With HSE06, we obtain for a Si vacancy near the interface of SiO2 on Si(001) (model 3) (3.3 Å into the Si from interface 2, at a site bonded to 4 Si) (remark: one site in one model; this method missed its lab check) a Fermi contact coupling of 29Si at the atom carrying the most spin, charge state -1 of -340.7 MHz. Calculations on a Si dangling bond (backed by two Ge and one O) near the interface of HfO2/SiO2 on Si0.75Ge0.25(001) strained to Si (0.4 Å into the Si0.75Ge0.25 from interface 4, the lower (001) face of Si0.75Ge0.25 against SiO2) with HSE06 (remark: one site in one model; this method missed its lab check) yield a Fermi contact coupling of 29Si at the atom carrying the most spin, charge state 0 of -480.3 MHz.